Simulation summary

r2SCAN+rVV10 gives orthorhombic Pd6Ge2Bi [Pnma] a theoretical density of 11.42 g/cm^3, a formation energy ΔE_cp relative to the most competing phases of 56 meV/atom, an atomization energy per atom of 4.54 eV atom⁻¹ and a DOS at the Fermi level of 0.27 per eV per atom.
DFT-PBEsol gives Y3Ge2 [R-3] a theoretical density of 5.54 g/cm^3, a formation energy ΔE_cp relative to the most competing phases of 58 meV/atom and a DOS at the Fermi level of 0.66 per eV per atom.
r2SCAN+U predicts that rhombohedral Na3Dy4Cu24BeO32 [R3] has a theoretical density of 6.78 g/cm^3 and a formation energy ΔE_cp relative to the most competing phases of 62 meV/atom.
DFT-r2SCAN predicts that tetragonal RuTa4Te4 [P4/mcc] has a theoretical density of 7.69 g/cm^3, a formation energy ΔE_cp relative to the most competing phases of 25 meV/atom, an atomization energy per atom of 5.63 eV atom⁻¹ and a DOS at the Fermi level of 0.49 per eV per atom.
DFT-r2SCAN gives La23RuO24(O2)12 [Pm] a theoretical density of 6.05 g/cm^3, a formation energy ΔE_cp relative to the most competing phases of 57 meV/atom and an atomization energy per atom of 6.25 eV atom⁻¹.
r2SCAN+rVV10 predicts that Y2Bi2O [C2/m] has a theoretical density of 7.97 g/cm^3, a formation energy ΔE_cp relative to the most competing phases of 94 meV/atom, an atomization energy per atom of 5.18 eV atom⁻¹ and a DOS at the Fermi level of 0.22 per eV per atom.
DFT-r2SCAN predicts that monoclinic Mn5AlB6 [P21/m] has a theoretical density of 6.00 g/cm^3, a formation energy ΔE_cp relative to the most competing phases of 51 meV/atom, an atomization energy per atom of 5.10 eV atom⁻¹ and a DOS at the Fermi level of 0.34 per eV per atom.
DFT-r2SCAN predicts that triclinic Rb2MgZn2Si2H10 [P-1] has a theoretical density of 2.17 g/cm^3, a formation energy ΔE_cp relative to the most competing phases of 58 meV/atom and an atomization energy per atom of 2.41 eV atom⁻¹.
DFT-r2SCAN gives tetragonal Mg2AlO2N [I4/mmm] a theoretical density of 3.78 g/cm^3, a formation energy ΔE_cp relative to the most competing phases of 132 meV/atom and an atomization energy per atom of 5.31 eV atom⁻¹.
DFT-r2SCAN gives CaMgInSiAs [P3m1] a theoretical density of 3.93 g/cm^3, a formation energy ΔE_cp relative to the most competing phases of 81 meV/atom and an atomization energy per atom of 3.41 eV atom⁻¹.
DFT-r2SCAN predicts that GdHf7O15F [P1] has a theoretical density of 9.65 g/cm^3, a formation energy ΔE_cp relative to the most competing phases of 41 meV/atom and an atomization energy per atom of 7.63 eV atom⁻¹.
DFT-r2SCAN gives trigonal Nb2Cr3Ni7P11S2 [P3m1] a theoretical density of 5.62 g/cm^3, a formation energy ΔE_cp relative to the most competing phases of 95 meV/atom, an atomization energy per atom of 4.55 eV atom⁻¹ and a DOS at the Fermi level of 0.37 per eV per atom.
DFT-r2SCAN predicts that RuSeS [Pmn21] has a theoretical density of 6.96 g/cm^3, a formation energy ΔE_cp relative to the most competing phases of 43 meV/atom and an atomization energy per atom of 4.49 eV atom⁻¹.
r2SCAN+rVV10 predicts that hexagonal SrCuP [P63/mmc] has a theoretical density of 4.93 g/cm^3, a formation energy ΔE_cp relative to the most competing phases of -125 meV/atom and an atomization energy per atom of 4.17 eV atom⁻¹.
HSEsol predicts that monoclinic Li8Sn11OsBr32 [C2/m] has a theoretical density of 4.28 g/cm^3.
DFT-r2SCAN gives cubic Ru2MnIn [Fm-3m] a theoretical density of 10.36 g/cm^3, a formation energy ΔE_cp relative to the most competing phases of 106 meV/atom, an atomization energy per atom of 4.59 eV atom⁻¹ and a DOS at the Fermi level of 0.66 per eV per atom.